Calculated properties

m-HfO2, Cu_{i}-S_{O} complex, charge 0, spin 1/2, on the O site with 3 Hf at a mean 2.08 Å, about C1 symmetry, nucleus: O with 4 Hf at 2.10 to 2.26 Å and 1 Cu at 2.31 Å, 2.31 Å from the atom with the most spin; r²SCAN on HSE06 geometries (remark: this charge is never the stable one); nuclear quadrupole coupling constant of ¹⁷O: 1.33 MHz; Voronoi spin population of the atom: 0.080 electrons